KMgAlF<sub>6</sub> (Imma)
functional: r2SCAN+rVV10
D<sub>calc</sub>: 2.82 g/cc
energy above the convex hull of competing phases: 15 meV atom⁻¹
E<sub>coh</sub>: 5.05 eV per atom